First-principles data

compound & space group & theory & remark & ΔE$_{f}$ [eV atom⁻¹] \\
\hline
LaAg$_{3}$Al & I4mm & r2SCAN+SOC & doubtful: it includes the strain energy of another functional's geometry & -0.25 \\
Pt2Te & P63/mmc & SCAN+rVV10 & doubtful: it includes the strain energy of another functional's geometry & -0.30 \\
MgPtIn$_{4}$ & I4/mcm & DFT (PBEsol) & - & -0.31 \\
ZnAuAg$_{3}$ & Cm & MACE-MPA-0 (machine-learned potential) & - & -0.07 \\
TlKS & Pnma & DFT (PBEsol) & - & -0.71 \\
YInO$_{3}$ & P6$_{3}$cm & optB86b-vdW & doubtful: it includes the strain energy of another functional's geometry & -2.80 \\
GdNiAl & P$\bar{6}$2m & SevenNet-0 (machine-learned potential) & - & -0.60 \\
RhSb$_{3}$S$_{8}$ & R$\bar{3}$m & mBEEF & doubtful: it includes the strain energy of another functional's geometry & -0.22 \\
Ba2Pt3 & Cmce & AM05 & doubtful: it includes the strain energy of another functional's geometry & -0.75 \\
ordered Hf$_{0.875}$Zr$_{0.125}$Si & Cm & optB88-vdW & doubtful: it includes the strain energy of another functional's geometry & -0.76 \\
GaAlNP & Pmc21 & DFT (PBEsol) & - & -0.59 \\
TiNb2TaC4 & P4/mmm & DFT (PBEsol) & - & -0.75 \\